Relaxed structures from a DFT study of an O vacancy near the interface of amorphous ZrO2 on amorphous Al2O3

They can include metastable forms and reference structures, such as a clean host or a free molecule. Learned potentials proposed many of the starting structures, and made any amorphous part.

A reaction's end (Al52H2O157Zr40, charge +2), relaxed in r2SCAN:
251
Lattice="11 0 0 0 11 0 0 0 23.5601" pbc="T T T"
Al 3.319 7.101 0.031
O 0.758 4.462 0.087
Zr 0.078 6.512 0.093
Zr 1.171 9.438 0.324
Zr 4.657 2.213 0.381
O 2.381 0.125 0.513
O 9.667 3.059 0.469
O 3.755 5.38 0.521
O 7.15 7.237 0.473
Zr 8.175 1.792 0.768
Zr 4.558 9.947 0.982
O 10.136 8.194 1.077
Zr 8.127 8.856 1.116
O 1.68 7.542 1.191
O 4.45 7.725 1.359
O 8.644 10.933 1.426
O 7.539 4.947 1.499
O 0.902 1.875 1.604
Zr 5.441 5.729 1.798
O 6.363 9.769 1.765
O 5.083 3.646 1.934
O 4.434 1.045 1.961
Zr 0.082 3.732 2.132
O 10.361 5.772 2.066
O 0.829 9.8 2.323
O 7.089 1.686 2.579
Zr 2.136 0.538 2.689
O 3.417 9.845 2.652
Zr 10.921 7.872 3
O 1.668 4.15 3.153
Zr 3.241 7.885 3.23
O 8.569 9.002 3.195
Zr 8.395 5.308 3.284
O 6.817 6.693 3.307
O 4.158 6.075 3.381
Zr 7.504 10.832 3.357
O 9.558 3.509 3.526
Zr 5.247 2.397 3.551
O 1.596 6.884 3.686
O 3.35 1.55 4.063
O 7.054 3.989 4.214
O 9.52 6.881 4.282
O 1.036 0.747 4.439
O 9.042 0.548 4.569
O 4.446 3.897 4.627
Zr 2.664 5.06 4.601
O 6.304 9.687 4.563
O 0.237 8.83 4.826
Zr 7.538 7.952 4.851
O 6.513 1.543 5.122
Zr 8.437 2.533 5.097
O 3.659 8.379 5.134
Zr 10.668 10.616 5.468
O 1.98 3.439 5.819
O 7.476 6.099 5.823
Zr 2.48 1.444 5.888
Zr 5.83 4.78 5.901
O 9.024 8.936 6.008
O 1.382 5.998 6.063
Zr 10.558 7.23 6.202
Zr 4.869 9.5 6.235
O 4.276 0.473 6.265
O 10.141 2.417 6.325
O 9.967 5.242 6.332
O 4.012 5.857 6.402
O 7.551 3.499 6.718
O 6.593 8.466 6.709
O 1.449 10.898 6.762
O 4.828 3.246 7.076
Zr 0.56 4.175 7.092
Zr 5.93 1.521 7.304
O 0.969 8.149 7.444
O 7.987 0.909 7.465
O 10.086 10.596 7.531
Zr 2.761 6.938 7.566
Zr 7.947 9.811 7.601
Zr 8.315 5.251 7.692
O 6.286 5.36 7.963
O 9.333 7.13 7.987
O 3.711 8.833 7.956
O 5.913 10.518 7.99
O 1.101 2.403 8.129
Zr 9.832 1.702 8.245
O 1.46 5.503 8.475
Zr 0.866 9.914 8.47
O 9.87 3.972 8.559
O 3.794 1.076 8.863
Zr 4.93 4.195 8.888
O 6.104 2.422 9.166
O 4.002 6.108 9.353
O 8.403 9.417 9.507
Zr 4.327 10.169 9.536
O 0.056 0.65 9.633
O 3.129 3.686 9.737
Zr 2.169 1.824 9.822
O 8.209 5.549 9.91
O 2.22 10.445 9.922
Zr 9.511 7.544 9.999
O 0.057 8.783 10.049
O 9.053 2.159 10.098
O 5.787 8.594 10.147
O 2.269 7.502 10.282
Zr 2.086 5.415 10.402
O 0.824 3.782 10.736
Zr 9.675 4.042 10.672
O 5.781 0.101 10.751
O 5.713 4.207 10.849
Zr 4.442 7.32 11.023
O 10.623 6.104 11.093
Zr 5.623 2.079 11.153
Al 7.021 5.261 11.249
Zr 7.223 9.721 11.194
Zr 10.182 0.861 11.509
O 3.718 9.165 11.475
O 3.722 1.782 11.556
O 8.474 7.979 11.647
Zr 1.597 9.039 11.566
O 1.291 1.487 11.856
O 8.199 0.423 11.983
O 3.224 5.949 12.135
O 6.267 6.605 12.081
O 8.224 4.458 12.244
O 10.171 2.78 12.301
O 10.923 10.104 12.32
Al 0.893 3.225 12.454
Al 10.799 6.354 12.877
Al 2.75 1.274 12.993
O 6.452 2.204 13.021
O 1.151 7.516 12.993
Al 7.539 7.421 13.103
O 6.897 9.15 13.166
O 0.652 4.846 13.281
O 2.128 10.449 13.38
Al 8.116 1.41 13.55
O 2.186 2.941 13.689
O 9.129 6.362 13.668
Al 2.714 6.639 13.724
O 4.221 0.622 13.917
O 9.862 0.798 13.871
H 6.569 4.232 13.951
O 3.695 8.117 14.018
Al 0.317 10.637 14.043
Al 8.518 4.602 14.062
H 6.482 4.957 14.163
Al 3.633 9.913 14.337
Al 5.607 1.53 14.446
O 8.676 2.888 14.486
O 4.414 5.732 14.605
O 7.051 0.506 14.749
O 6.8 7.184 14.808
Al 6.862 9.747 14.829
Al 1.567 4.236 14.879
Al 10.267 2.111 15.14
Al 4.968 7.396 15.115
O 0.9 1.11 15.161
O 1.909 6.033 15.222
O 5.235 9.434 15.436
O 10.826 9.601 15.389
O 5.199 2.788 15.6
O 10.953 3.769 15.573
Al 4.526 4.438 15.747
O 8.224 9.117 15.761
O 8.384 5.167 15.883
O 2.991 10.362 15.928
Al 8.204 7.241 16.017
O 2.843 3.919 16.217
Al 2.01 0.689 16.399
O 9.971 7.022 16.362
O 9.613 1.166 16.488
Al 9.299 10.358 16.523
Al 10.241 5.152 16.622
Al 0.058 8.389 16.67
O 4.337 7.29 16.79
Al 2.279 6.24 17.035
O 5.689 4.838 17.119
Al 4.387 10.135 17.112
O 5.163 0.667 17.356
Al 5.455 2.326 17.368
Al 7.524 4.624 17.419
O 1.622 7.903 17.363
O 7.192 2.795 17.511
O 0.729 5.476 17.527
O 7.348 7.08 17.599
O 2.431 1.635 17.74
Al 8.455 1.593 17.718
O 10.345 9.657 17.789
O 7.97 10.902 17.76
Al 2.54 3.462 17.969
Al 5.624 7.549 17.962
O 9.555 4.331 18.06
O 5.542 9.272 18.206
O 2.905 10.11 18.335
O 3.176 5.309 18.351
O 4.355 3.139 18.609
Al 4.906 4.976 18.757
Al 2.115 8.657 18.881
Al 6.92 10.127 18.914
O 1.138 3.532 19.088
Al 0.109 5.039 19.209
O 7.566 5.05 19.18
O 9.106 1.994 19.272
Al 2.688 0.493 19.436
O 5.411 6.595 19.395
Al 7.986 6.869 19.432
Al 10.678 10.35 19.395
O 0.846 0.625 19.622
O 9.732 6.765 19.604
Al 8.783 3.78 19.701
O 7.684 8.741 19.704
O 0.661 8.966 19.838
O 3.065 7.897 20.115
O 6.7 0.371 20.224
O 1.089 6.212 20.167
Al 0.944 2.294 20.328
O 2.711 1.973 20.408
O 5.33 4.413 20.479
O 9.437 10.739 20.546
Al 3.949 3.171 20.576
Al 10.972 7.518 20.574
Al 8.251 1.239 20.688
O 10.231 4.158 20.681
O 3.761 10.598 20.705
Al 2.69 6.261 20.922
O 7.801 3 20.992
Al 5.734 6.061 21.208
O 7.332 6.868 21.223
O 2.961 4.485 21.306
Al 3.988 8.827 21.345
Al 5.289 0.241 21.404
Al 7.282 8.618 21.439
O 5.056 2.177 21.552
O 5.687 9.315 21.655
Al 6.368 3.429 21.822
O 4.331 6.927 21.904
O 0.449 2.364 22.043
O 0.035 8.043 22.271
Al 9.533 10.589 22.304
O 8.473 0.979 22.454
Al 10.363 3.812 22.504
O 6.354 5.032 22.617
O 1.977 6.33 22.603
O 8.413 9.264 22.628
O 9.448 5.461 22.875
O 3.149 8.898 23.002
O 0.085 10.925 23.024
Al 2.507 4.518 23.074
O 5.156 0.317 23.181
Al 1.294 1.492 23.425
O 2.781 2.739 23.383
Al 7.781 5.71 23.42
O 6.598 2.658 23.457

A reaction's end (Al52H2O157Zr40, charge +2), relaxed in r2SCAN:
251
Lattice="11 0 0 0 11 0 0 0 23.5601" pbc="T T T"
Al 3.312 7.111 0.038
O 0.747 4.478 0.1
Zr 0.065 6.526 0.106
Zr 4.649 2.24 0.411
Zr 1.167 9.443 0.36
O 9.659 3.067 0.484
O 3.747 5.387 0.521
O 7.163 7.249 0.483
O 2.373 0.13 0.555
Zr 8.166 1.806 0.807
Zr 4.536 9.96 0.988
O 10.153 8.228 1.078
Zr 8.125 8.87 1.113
O 1.711 7.537 1.194
O 4.436 7.745 1.36
O 7.507 4.947 1.513
O 8.63 10.945 1.466
O 0.887 1.879 1.636
Zr 5.398 5.739 1.826
O 6.354 9.772 1.755
O 4.416 1.074 1.995
O 5.056 3.663 1.962
Zr 0.06 3.744 2.138
O 10.309 5.792 2.075
O 0.85 9.767 2.377
O 7.077 1.695 2.64
Zr 2.125 0.556 2.741
O 3.429 9.872 2.674
Zr 10.832 7.88 3.039
O 1.671 4.219 3.066
Zr 3.138 7.906 3.183
O 8.543 8.972 3.198
Zr 8.358 5.291 3.298
O 6.753 6.66 3.337
O 4.074 6.115 3.364
Zr 7.453 10.812 3.353
O 9.524 3.505 3.542
Zr 5.182 2.41 3.589
O 1.5 6.895 3.703
O 3.288 1.6 4.105
O 7.009 3.982 4.239
O 9.457 6.858 4.312
O 0.978 0.748 4.474
O 8.956 0.527 4.6
O 4.397 3.947 4.631
Zr 2.6 5.096 4.583
O 6.252 9.678 4.567
Zr 7.472 7.924 4.862
O 0.151 8.83 4.869
Zr 8.358 2.518 5.089
O 3.553 8.384 5.103
O 6.41 1.564 5.174
Zr 10.598 10.624 5.497
O 1.836 3.471 5.673
Zr 5.773 4.785 5.926
O 7.436 6.075 5.853
Zr 2.361 1.476 5.966
O 8.937 8.896 6.031
O 1.338 6.01 6.095
Zr 10.502 7.214 6.23
Zr 4.769 9.476 6.203
O 4.155 0.446 6.263
O 10.079 2.336 6.354
O 9.936 5.214 6.355
O 3.972 5.878 6.418
O 7.543 3.477 6.741
O 6.488 8.414 6.691
O 1.358 10.873 6.785
O 4.738 3.252 7.091
Zr 0.552 4.155 7.092
Zr 5.776 1.48 7.319
O 7.847 0.859 7.494
O 0.89 8.135 7.497
Zr 2.699 6.928 7.592
Zr 7.84 9.747 7.598
O 9.974 10.577 7.551
Zr 8.281 5.213 7.703
O 1.396 2.392 7.945
O 6.248 5.34 7.986
O 9.289 7.092 8.011
O 3.642 8.808 7.952
O 5.819 10.46 7.964
Zr 9.595 1.671 8.223
O 1.436 5.455 8.497
Zr 0.779 9.918 8.49
O 9.855 3.89 8.56
O 3.829 1.048 8.833
Zr 4.875 4.202 8.906
O 6.066 2.432 9.144
O 3.945 6.104 9.361
O 0.014 0.764 9.546
O 8.34 9.359 9.489
Zr 4.281 10.132 9.528
Zr 2.171 1.81 9.76
O 3.102 3.688 9.829
O 8.176 5.501 9.929
O 2.169 10.45 9.908
Zr 9.483 7.522 10.014
O 8.928 2.143 10.134
O 5.735 8.559 10.123
O 10.986 8.822 10.107
O 2.183 7.473 10.297
Zr 2.008 5.4 10.445
O 5.785 0.071 10.703
O 0.733 3.739 10.684
Zr 9.61 3.999 10.677
O 5.682 4.194 10.86
Zr 4.408 7.283 11.016
Zr 5.597 2.045 11.101
O 10.602 6.092 11.095
Zr 7.177 9.664 11.179
Al 6.986 5.24 11.287
Zr 10.191 0.828 11.463
O 3.697 1.693 11.463
O 3.671 9.125 11.466
O 8.431 7.952 11.649
Zr 1.561 9 11.609
O 1.252 1.464 11.785
O 8.231 0.308 11.945
O 6.237 6.606 12.096
O 3.214 5.958 12.157
O 10.111 2.732 12.336
O 8.202 4.445 12.277
Al 0.845 3.192 12.402
O 10.911 10.124 12.357
Al 2.731 1.25 12.904
O 6.486 2.123 12.938
Al 10.772 6.317 12.888
O 1.122 7.481 13.045
Al 7.499 7.432 13.132
O 0.644 4.809 13.226
O 6.862 9.154 13.178
O 2.104 10.476 13.38
Al 8.078 1.282 13.464
O 2.191 2.911 13.557
O 9.084 6.393 13.671
O 4.215 0.658 13.84
Al 2.759 6.599 13.777
O 9.794 0.82 13.902
Al 8.34 4.721 14.083
O 3.546 8.191 14.139
Al 0.319 10.675 14.079
H 6.672 4.697 14.217
Al 5.595 1.539 14.394
Al 3.562 10.006 14.413
O 8.501 2.883 14.574
O 4.462 5.891 14.584
O 7.032 0.507 14.73
Al 1.558 4.072 14.854
O 6.791 7.277 14.882
Al 6.837 9.747 14.851
O 0.882 1.157 15.106
Al 10.317 2.079 15.145
O 2.019 5.8 15.236
Al 4.919 7.559 15.17
Al 5.437 4.688 15.315
H 7.974 2.816 15.394
O 5.184 9.485 15.433
O 10.79 9.639 15.4
O 5.283 2.913 15.468
O 10.835 3.79 15.467
O 8.21 9.182 15.804
O 8.439 5.204 15.918
O 3.018 10.712 15.945
Al 8.219 7.328 16.07
Al 2.233 1.287 16.237
O 2.418 3.152 16.165
O 9.995 7.072 16.355
O 9.609 1.217 16.5
Al 9.324 10.396 16.544
Al 10.257 5.181 16.585
Al 0.076 8.445 16.682
O 4.364 7.349 16.842
Al 2.284 6.231 16.986
O 5.887 4.893 17.06
Al 4.371 10.293 17.132
O 5.262 0.785 17.161
Al 5.511 2.448 17.247
O 1.651 7.903 17.315
O 7.294 2.84 17.373
Al 7.682 4.678 17.5
O 0.734 5.475 17.5
O 7.392 7.142 17.663
Al 8.494 1.62 17.77
O 10.35 9.675 17.815
O 8.024 10.943 17.815
O 2.517 1.512 17.936
Al 2.563 3.353 17.958
Al 5.647 7.64 17.998
O 9.564 4.367 18.062
O 3.218 5.158 18.064
O 5.602 9.379 18.177
O 3.032 10.051 18.383
O 4.449 3.145 18.551
Al 4.929 4.976 18.637
Al 2.173 8.639 18.852
Al 6.97 10.167 18.953
O 1.168 3.518 19.098
Al 0.167 5.033 19.194
O 7.615 5.082 19.248
O 9.097 2.058 19.319
Al 2.703 0.475 19.445
O 5.362 6.586 19.355
Al 10.714 10.353 19.42
Al 8.031 6.917 19.468
O 9.768 6.799 19.625
O 0.871 0.612 19.724
O 7.7 8.776 19.748
Al 8.824 3.83 19.781
O 0.713 8.961 19.813
O 1.16 6.224 20.116
O 3.091 7.896 20.129
O 6.717 0.411 20.258
O 2.763 1.982 20.45
Al 1.009 2.29 20.366
O 5.357 4.418 20.431
Al 3.994 3.19 20.569
Al 0.034 7.523 20.567
O 9.457 10.771 20.559
Al 8.27 1.269 20.735
O 10.287 4.216 20.702
O 3.775 10.614 20.748
Al 2.719 6.288 20.965
O 7.867 3.044 21.087
Al 5.725 6.057 21.175
O 7.309 6.89 21.214
O 2.995 4.504 21.308
Al 5.297 0.269 21.435
Al 3.991 8.855 21.359
Al 7.276 8.631 21.473
O 5.086 2.204 21.575
O 5.691 9.337 21.697
Al 6.386 3.445 21.849
O 4.339 6.935 21.917
O 0.451 2.376 22.067
O 0.053 8.042 22.267
Al 9.545 10.601 22.314
O 8.471 0.977 22.496
Al 10.364 3.825 22.52
O 6.343 5.05 22.61
O 1.966 6.33 22.608
O 8.431 9.272 22.637
O 9.434 5.471 22.894
O 3.138 8.911 23.009
Al 2.501 4.522 23.079
O 0.084 10.931 23.059
O 5.149 0.347 23.212
O 2.77 2.748 23.404
Al 7.765 5.708 23.442
Al 1.289 1.498 23.457
O 6.598 2.679 23.498

A reaction's end (Al52H2O157Zr40, charge +2), relaxed in r2SCAN:
251
Lattice="11 0 0 0 11 0 0 0 23.5601" pbc="T T T"
Al 3.315 7.103 0.032
O 0.753 4.465 0.088
Zr 0.073 6.515 0.094
Zr 1.166 9.441 0.324
Zr 4.653 2.215 0.382
O 2.377 0.128 0.513
O 9.662 3.061 0.47
O 3.75 5.383 0.522
O 7.144 7.24 0.473
Zr 8.171 1.794 0.768
Zr 4.553 9.95 0.983
O 10.13 8.195 1.079
Zr 8.122 8.859 1.118
O 1.673 7.544 1.192
O 4.446 7.727 1.36
O 8.639 10.935 1.426
O 7.535 4.95 1.499
O 0.898 1.878 1.604
Zr 5.437 5.732 1.798
O 6.358 9.771 1.766
O 5.079 3.649 1.935
O 4.43 1.048 1.962
Zr 0.078 3.735 2.133
O 10.357 5.773 2.067
O 0.823 9.803 2.323
O 7.084 1.689 2.579
Zr 2.131 0.541 2.69
O 3.412 9.847 2.653
Zr 10.919 7.875 2.999
O 1.664 4.151 3.154
Zr 3.24 7.887 3.233
O 8.564 9.007 3.197
Zr 8.391 5.311 3.284
O 6.815 6.697 3.306
O 4.157 6.077 3.384
Zr 7.5 10.835 3.359
O 9.554 3.511 3.527
Zr 5.243 2.4 3.551
O 1.594 6.886 3.687
O 3.347 1.552 4.063
O 7.05 3.992 4.214
O 9.517 6.885 4.282
O 1.032 0.749 4.439
O 9.039 0.551 4.569
O 4.442 3.898 4.628
Zr 2.66 5.062 4.601
O 6.3 9.69 4.565
O 0.234 8.832 4.826
Zr 7.535 7.955 4.851
O 6.51 1.545 5.121
Zr 8.434 2.536 5.098
O 3.657 8.381 5.137
Zr 10.665 10.618 5.468
O 1.977 3.441 5.822
O 7.471 6.103 5.824
Zr 2.477 1.447 5.887
Zr 5.827 4.783 5.901
O 9.021 8.939 6.008
O 1.378 6 6.063
Zr 10.554 7.233 6.202
Zr 4.865 9.503 6.237
O 4.273 0.476 6.266
O 10.137 2.422 6.326
O 9.962 5.245 6.333
O 4.007 5.859 6.403
O 7.546 3.502 6.718
O 6.59 8.47 6.71
O 1.446 10.903 6.764
O 4.825 3.249 7.076
Zr 0.555 4.179 7.092
Zr 5.927 1.525 7.304
O 0.966 8.152 7.444
O 7.984 0.912 7.465
O 10.083 10.599 7.532
Zr 2.756 6.941 7.566
Zr 7.944 9.815 7.602
Zr 8.31 5.255 7.693
O 6.281 5.363 7.964
O 9.329 7.134 7.988
O 3.706 8.836 7.958
O 5.91 10.522 7.992
O 1.093 2.408 8.133
Zr 9.83 1.706 8.246
O 1.456 5.507 8.476
Zr 0.862 9.917 8.471
O 9.864 3.976 8.56
O 3.787 1.079 8.864
Zr 4.925 4.198 8.887
O 6.099 2.424 9.167
O 3.997 6.112 9.354
O 8.398 9.421 9.508
Zr 4.322 10.173 9.538
O 0.051 0.652 9.635
O 3.124 3.689 9.737
Zr 2.163 1.827 9.823
O 8.204 5.553 9.911
O 2.215 10.448 9.924
Zr 9.506 7.548 9.999
O 0.053 8.786 10.049
O 9.049 2.163 10.098
O 5.782 8.597 10.148
O 2.265 7.505 10.284
Zr 2.081 5.418 10.402
O 0.82 3.786 10.738
Zr 9.67 4.046 10.673
O 5.776 0.105 10.753
O 5.708 4.211 10.849
Zr 4.437 7.324 11.024
O 10.617 6.108 11.094
Zr 5.617 2.082 11.154
Al 7.016 5.265 11.249
Zr 7.218 9.725 11.194
Zr 10.177 0.864 11.509
O 3.713 9.168 11.476
O 3.716 1.786 11.557
O 8.469 7.982 11.648
Zr 1.592 9.042 11.566
O 1.285 1.491 11.858
O 8.193 0.427 11.983
O 3.218 5.952 12.136
O 6.261 6.609 12.081
O 8.219 4.461 12.244
O 10.165 2.784 12.301
O 10.918 10.107 12.321
Al 0.887 3.228 12.455
Al 10.793 6.357 12.878
Al 2.745 1.278 12.994
O 6.446 2.206 13.022
O 1.145 7.52 12.994
Al 7.534 7.425 13.104
O 6.892 9.153 13.166
O 0.645 4.849 13.283
O 2.122 10.451 13.381
Al 8.111 1.413 13.551
O 2.18 2.945 13.69
O 9.124 6.365 13.669
Al 2.708 6.642 13.725
O 4.216 0.625 13.918
O 9.857 0.801 13.871
H 6.564 4.237 13.95
O 3.69 8.12 14.02
Al 0.311 10.64 14.043
Al 8.512 4.605 14.062
H 6.476 4.96 14.163
Al 3.628 9.916 14.338
Al 5.602 1.533 14.447
O 8.671 2.891 14.486
O 4.409 5.735 14.606
O 7.046 0.509 14.749
O 6.794 7.187 14.809
Al 6.857 9.75 14.83
Al 1.561 4.24 14.88
Al 10.262 2.114 15.141
Al 4.962 7.398 15.116
O 0.895 1.113 15.161
O 1.903 6.037 15.223
O 5.229 9.437 15.437
O 10.82 9.604 15.39
O 5.194 2.791 15.601
O 10.948 3.772 15.575
Al 4.521 4.441 15.748
O 8.219 9.12 15.762
O 8.379 5.17 15.883
O 2.986 10.364 15.928
Al 8.199 7.244 16.018
O 2.837 3.924 16.219
Al 2.005 0.692 16.399
O 9.966 7.024 16.362
O 9.607 1.169 16.488
Al 9.294 10.36 16.524
Al 10.236 5.155 16.623
Al 0.053 8.392 16.671
O 4.332 7.292 16.791
Al 2.274 6.242 17.036
O 5.684 4.841 17.12
Al 4.382 10.138 17.113
O 5.157 0.67 17.357
Al 5.45 2.329 17.369
Al 7.52 4.627 17.42
O 1.617 7.905 17.364
O 7.187 2.797 17.512
O 0.723 5.479 17.528
O 7.344 7.083 17.6
O 2.425 1.638 17.74
Al 8.45 1.595 17.719
O 10.34 9.659 17.79
O 7.965 10.904 17.761
Al 2.535 3.464 17.97
Al 5.62 7.552 17.963
O 9.548 4.333 18.06
O 5.537 9.275 18.207
O 2.9 10.112 18.336
O 3.17 5.312 18.353
O 4.349 3.142 18.61
Al 4.901 4.979 18.759
Al 2.11 8.659 18.882
Al 6.916 10.129 18.916
O 1.132 3.535 19.089
Al 0.104 5.042 19.211
O 7.561 5.053 19.181
O 9.101 1.996 19.273
Al 2.683 0.495 19.437
O 5.407 6.598 19.396
Al 7.981 6.872 19.433
Al 10.672 10.352 19.396
O 0.841 0.628 19.623
O 9.727 6.768 19.605
Al 8.777 3.782 19.702
O 7.679 8.743 19.706
O 0.656 8.968 19.838
O 3.06 7.899 20.116
O 6.695 0.374 20.225
O 1.084 6.215 20.169
Al 0.939 2.296 20.328
O 2.705 1.975 20.408
O 5.325 4.416 20.48
O 9.432 10.741 20.547
Al 3.944 3.174 20.577
Al 10.967 7.521 20.575
Al 8.246 1.241 20.689
O 10.226 4.161 20.681
O 3.756 10.6 20.706
Al 2.685 6.264 20.922
O 7.795 3.002 20.992
Al 5.729 6.063 21.209
O 7.328 6.87 21.224
O 2.956 4.487 21.307
Al 3.983 8.829 21.346
Al 5.284 0.243 21.404
Al 7.278 8.62 21.441
O 5.051 2.179 21.553
O 5.682 9.317 21.655
Al 6.363 3.431 21.822
O 4.327 6.93 21.905
O 0.444 2.366 22.044
O 0.03 8.046 22.271
Al 9.528 10.592 22.305
O 8.469 0.982 22.454
Al 10.358 3.815 22.505
O 6.349 5.034 22.618
O 1.972 6.332 22.604
O 8.408 9.266 22.629
O 9.443 5.464 22.875
O 3.144 8.9 23.003
O 0.08 10.927 23.024
Al 2.503 4.52 23.075
O 5.152 0.319 23.181
Al 1.29 1.494 23.426
O 2.777 2.742 23.383
Al 7.777 5.713 23.42
O 6.594 2.66 23.457
